* reaction Ru(EtCp)2* → Ru(EtCp)* + (EtCp)* on Ru(10-15) precovered with 5.9 O per nm², slab cell with a surface area of 1.69 nm²: optB88-vdW//rev-vdW-DF2 (remark: the same calculation in rev-vdW-DF2 missed its lab check on clean surfaces' barriers; the layer rearranges into a higher form than its reference, and a lower one may exist; the search may have missed a lower arrangement of the layer) apparent activation energy relative to the gas-phase reactant -1.86 eV, coverage-induced shift of the transition-state energy from its clean-surface value, both relative to the gas phase 1.00 eV
* Hf(NMe2)4 adsorbed on GaN(10-10), with one F on each top Ga and one H on each top N, coverage 1.01 per nm², reacted: HfC8H25N4 (with H from the surface, on F): rev-vdW-DF2//r2SCAN+rVV10 (remark: not checked against measurements; other products may be lower) ΔE_ads, reactive, from the gas phase (exothermic < 0) -1.95 eV
* oxygen vacancy (V_O) in the vicinity of the β-Ga2O3(-201)/amorphous Al2O3 interface, 1.0 Å into the amorphous Al2O3 from interface 2, total charge 0, reaction: the O vacancy + H2 → 2 H on its cations: r2SCAN+rVV10 (remark: one path at one site in one model; not checked against measurements) forward activation energy 0.91 eV, reverse reaction barrier 2.76 eV, ΔE_rxn -1.84 eV
* reaction Ti(N(CH3)2)2Cl2* → Ti(N(CH3)2)2Cl* + Cl* on Si-terminated C54-TiSi2(111) precovered with 13.9 H per nm², slab cell with a surface area of 1.36 nm²: RPBE//rev-vdW-DF2 (remark: the surface itself rearranges; may include a further rebuilding of the surface; it binds differently on the clean surface) coverage-induced shift of the transition-state energy from its clean-surface value, both relative to the gas phase 0.71 eV
* In vacancy near the interface of Al2O3 on cation-terminated In0.5Ga0.5As(001), 9.3 Å into the In0.5Ga0.5As from interface 2, the lower cation-terminated (001) face of In0.5Ga0.5As against Al2O3, at a site bonded to 4 As: HISS (remark: one site in one model; a metastable level in HSE06; the defect moves or rebonds away from this site; not converged with the cell's size; the same calculation in HSE06 missed its lab check) E(0/-1) − EV, with EV of In0.5Ga0.5As 0.19 eV
* product complex of the gas-phase silylation NbCp(CO)4 + SiH4 → Nb(SiH3)(CO)4 + CpH, singlet state: PBE0-D3(BJ)//ωB97X-D3(BJ) (remark: not checked against measurements) enthalpy at 298 K with respect to the infinitely separated reactants 96.1 kJ mol⁻¹
* shorted metal-ferroelectric-metal structure of Pca2_1 Hf0.5Zr0.5O2(001) with W(110) as top and bottom electrodes, 8 cation planes thick, ordered alloy, bcc W strained to the oxide's in-plane lattice, abrupt single-domain model, P relative to fluorite (cubic), top W electrode with its interface plane replaced by Mo, P toward the top interface: LDA on r2SCAN+rVV10 geometries (remark: not checked against measurements) ΔSBH_n (top interface, relative to unmodified) -0.37 eV
* heavily doped ZnSe (F-43m) with 1.56% substitution of Se by I ([I] = 3.4×10²⁰ cm⁻³), regularly spaced neutral dopants, constrained to the pristine r2SCAN cell, no SO coupling: DFT-r2SCAN (remark: not checked against measurements) band velocity at the Fermi surface normalized to the undoped band's (corrected for the dopant array's band folding) 0.99, spectral weight of the band crossing EF after unfolding 99 %, I-derived fraction of the band at the Fermi level EF 0.7 %, replaced-atom character of the undoped band at the Fermi surface 0.9 %